First-principles data

| Compound | System | Theory | Al–O distance (bond broken in the reaction) [angstrom] | Al–O Mayer BO (bond cleaved in the reaction) | Si–N distance (bond broken in the reaction) [angstrom] | Si–N Mayer BO (bond cleaved in the reaction) | Al-N bond distance (bond that forms during the reaction) [angstrom] | Aluminum-nitrogen bond order from Mayer analysis for the bond that the reaction forms |
|---|---|---|---|---|---|---|---|---|
| transition state of the gas-phase reaction Al(CH3CH(CH3)O)(CH3)2 + Si(NH2)4 → Al(CH3)2(NH2) + Si(NH2)3(OCH(CH3)2) | singlet path, step 2 of 2; second reactant: a molecular model of an amino group; surface modeled: silicon nitride | ωB97X-D3(BJ) | 1.94 | 0.46 | 2.83 | 0.11 | 1.85 | 0.91 |